We ran DFT-PBEsol on potassium ytterbium diselenide (KYbSe2) [P63/mmc] and found that its static dielectric constant is 12.4.
We ran DFT-r2SCAN on Ruddlesden-Popper Ba4Zr3S10 [I4/mmm] (-1.5% axial strain in the [110] direction) and found that its calculated band gap is 0.73 eV.